First-principles data

Q: What does TASK on r2SCAN+rVV10 geometries give for a short-circuited Pt(111)/wurtzite Al0.67Sc0.33N(0001)/Pt(111) capacitor (8 cation monolayers, zigzag cation ordering, fcc Pt electrodes strained to the film's in-plane lattice, abrupt single-domain, electrode metal of the first plane at the top interface swapped for W, P pointing from the top interface toward the bottom one) (remark: not checked against measurements)?
A: The ΔSBH_n (top interface, relative to unmodified) is -1.37 eV.

Task: estimate the r2SCAN+rVV10 result for a short-circuited Mo(110)/wurtzite Al0.67Sc0.33N(0001)/Mo(110) capacitor (8 cation planes thick, ordered alloy with zigzag chains of the rarer cation, bcc Mo strained to fit the film, abrupt single-domain model, with Al in place of the metal of the electrode's first plane at its top interface, polarized away from the top interface) (remark: not checked against measurements; an electrode reconstructed).
Answer: ΔSBH_n (top interface, relative to unmodified) -0.32 eV

Q: What does RPBE on r2SCAN+rVV10 geometries give for a short-circuited Ru(0001)/Hf0.5Zr0.5O2(111)/Ru(0001) capacitor with a polar Pca2_1 film (6 cation layers thick, ordered cation sublattice, hcp Ru matched to the film's in-plane cell, single-domain model with abrupt interfaces, polarization taken relative to cubic fluorite, W-substituted first electrode plane at the top interface, polarization pointing toward that interface) (remark: not checked against measurements; the film became distorted at an interface)?
A: The ΔSBH_n (top interface, relative to unmodified) is -0.70 eV.